Simulation summary

Q: What does mBEEF give for a neutral magnesium vacancy (VMg) in MgZrPd in P31m (27-atom supercell, elemental reference states) (remark: doubtful: it includes the strain energy of another functional's geometry)?
A: The formation energy is 0.58 eV.

Task: estimate the PBEsol result for TlHF2 in I4/mcm.
Answer: computed smallest direct gap 3.312 eV

Q: What does DD-RSH-CAM give for a bismuth-on-tantalum substitution (BiTa) in cubic KTaO$_{3}$ (1 out of 8)?
A: The computed widest gap near the Fermi level is 3.426 eV and the computed gap between filled and empty levels is 3.426 eV.
Measurements on undoped KTaO3 (perovskite, Pm-3m) find a band gap of 3.6 eV.

Task: estimate the PBEsol result for a silver-on-silicon substitution (AgSi) in linzhiite (FeSi$_{2}$) (1 out of 16).
Answer: substitution energy 1.70 eV

Q: What does GAM give for Ga substituting for Pb in CsAgPbF6 in P312 (16.7% Ga) (remark: doubtful: the moment doesn't fit the electron count, so bands are partly filled on this k-mesh)?
A: The computed widest gap near the Fermi level is 1.560 eV and the computed gap between filled and empty levels is 0.000 eV.

Q: What does vdW-DF-C09 give for SrMgPd2 in R-3m?
A: The formation energy is -0.60 eV per atom.

Task: estimate the HISS result for Bi2Te3-type In$_{2}$Te$_{3}$.
Answer: density of states within about 0.4 eV of the Fermi level 0.191 states/eV per atom

Q: What does r2SCAN give for Ir substituting for Sn in Cu2ZnSnSe4 in I-42m (1 in 4)?
A: The computed gap between filled and empty levels is 0.000 eV.

Q: What does PBEsol give for ordered In$_{0.5}$Al$_{0.5}$As$_{0.5}$Sb$_{0.5}$(100) in Pmmn (t$_{film}$ = 22.5 Å) (remark: doubtful)?
A: The density of states within about 0.2 eV of the Fermi level is 0.372 states/eV per atom.

Task: estimate the optB88-vdW result for the (110) surface of Mg3Ir2Ag in P4/mmm (11.2 Å film).
Answer: computed band gap 0.00 eV

Task: estimate the PBEsol result for IrPtTe$_{6}$(11$\bar{2}$0) in R$\bar{3}$ (t$_{film}$ = 13.1 Å).
Answer: computed band gap 0.00 eV

Task: estimate the HSE12s result for a thin film exposing the (100) face of Fe$_{2}$CoPdNi$_{2}$ (approximately 11 Å thick, indexed in the unit cell of the ordered structure).
Answer: net magnetic moment 1.84 μB per atom

Q: What does PET-OMat-S+D3(BJ) (machine-learned potential) give for a neutral Ca vacancy in perovskite CsCaH3 in Pm-3m (40-atom cell, from the pure elements)?
A: The formation energy is 7.34 eV.

Task: estimate the r2SCAN result for a neutral germanium vacancy (VGe) (site 2 of 3) in Y$_{2}$CuNi$_{3}$Ge$_{4}$ in P$\bar{4}$m2 (simulation box of 30 atoms).
Answer: density of states within about 0.4 eV of the Fermi level 0.490 states/eV per atom

Q: What does r2SCAN give for Heusler Rh$_{2}$CuSn(110) in Fm$\bar{3}$m (t$_{film}$ = 8.7 Å)?
A: The work function is 4.71 eV.

Task: estimate the SCAN result for CaMgAgInSe$_{4}$ in I$\bar{4}$.
Answer: computed band gap 1.67 eV

Task: estimate the PBEsol result for Ca substituting for Pt in PtCu3 in Pm-3m (1 in 8).
Answer: lattice constant a 3.695 Å, mean distance from the doped site to its 12 nearest neighbours 2.688 Å and change in volume per atom 2.349 %

Q: What does HSE06 give for a free-standing 2D crystal of ordered In$_{0.75}$Ga$_{0.25}$Te$_{0.25}$Se$_{0.75}$ (remark: doubtful: it includes the strain energy of another functional's geometry)?
A: The energy of mixing from In3GaSe4 and In3GaTe4 as such sheets is 10.12 meV/atom.

Q: What does PET-OMat-S+D3(BJ) (machine-learned potential) give for CdHg4STe4 in Imm2?
A: The volume is 32.9 Å³ per atom.

Q: What does vdW-DF2 give for the (11-20) surface of SrAl2H2 in P-3m1 (11.3 Å film)?
A: The work function is 4.07 eV.

Q: What does HSE06 give for MgCu$_{2}$SiSe$_{4}$(100) in I$\bar{4}$2m (t$_{film}$ = 5.7 Å) (remark: doubtful: the cells may differ in a second way, such as a distortion that only some of them made, so their differences needn't come from the stated change)?
A: The ionization potential is 6.18 eV.

Q: What does HSEsol give for YIrSi(010) in Pnma (t$_{film}$ = 4.2 Å)?
A: The computed band gap is 0.00 eV.
In experiments on bulk YIrSi (Pnma), the band gap is 0 eV (a metal, no gap).

Q: What does PBEsol give for a neutral sulfur antisite on the tellurium site (STe) in a sheet of Bi$_{2}$STeI$_{2}$ (simulation box of 36 atoms) (remark: doubtful)?
A: The ionization potential is 6.10 eV.

Task: estimate the r2SCAN result for BaAgO$_{2}$ in Cmmm.
Answer: elastic Debye temperature 351.1 K

Task: estimate the HSE06 result for a neutral Si vacancy (site 1 of 2) in ScSi2TaO8 in I-4 (48-atom cell, from the pure elements).
Answer: formation energy 14.34 eV

Task: estimate the PBEsol result for the (100) surface of Ag2CuSnSe4 in I-42m (14.2 Å film).
Answer: density of states within about 0.2 eV of the Fermi level 0.474 states/eV per atom

Q: What does PBEsol give for FeAl in Pm-3m?
A: The lattice constant a is 2.856 Å.
Measurements on FeAl (Pm-3m) find a = 2.9 Å (B2, κ2 phase in aluminium bronze).

Task: estimate the r²SCAN+D3(BJ) result for a hafnium-on-titanium substitution (HfTi) in Ti$_{2}$AlSn in P4/mmm (1 out of 16).
Answer: substitution energy 0.19 eV

Q: What does AM05+U give for an indium-on-strontium substitution (InSr) in tetragonal SrTiO$_{3}$ in I4/mcm (1 out of 8) (remark: doubtful: the cell's symmetry or starting geometry may have kept it from a lower structure)?
A: The net spin moment of the cell is 0.999 μB and the largest spin moment on one atom is 0.110 μB.

Q: What does HSE06 give for ZrRhCuSi$_{2}$(100) in I$\bar{4}$m2 (t$_{film}$ = 3.7 Å)?
A: The work function is 4.20 eV.

Task: estimate the HSE06 result for a strontium-on-lanthanum substitution (SrLa) (site 1 of 2) in LaAlGe in P6$_{3}$/mmc (1 out of 12).
Answer: density of states within about 0.4 eV of the Fermi level 0.246 states/eV per atom

Q: What does r2SCAN give for Cs$_{2}$TaBr$_{6}$(110) in Fm$\bar{3}$m (t$_{film}$ = 11.3 Å)?
A: The mean distance to the nearest neighbour is 2.829 Å, the distance between the film's outermost nuclei is 11.23 Å and the shortest distance between two atoms is 2.539 Å.